When the 16 O atoms (those within 4 Å of the defect) at an O vacancy holding two H (charge 0; as two H on metals; the missing O was bonded to 4 In; nearest metals In at 2.1 Å, In at 2.3 Å, In at 2.3 Å, In at 2.5 Å and Zn at 3.5 Å) in low-density amorphous InGaZnO4 (5.53 g/cm³) is calculated with DFT (r2SCAN) (remark: not checked against measurements; a learned potential made the glass; the structure isn't a minimum in HSE06), the mean O 1s binding energy shift in the initial-state approximation, relative to the same atoms without the defect is -0.03 eV.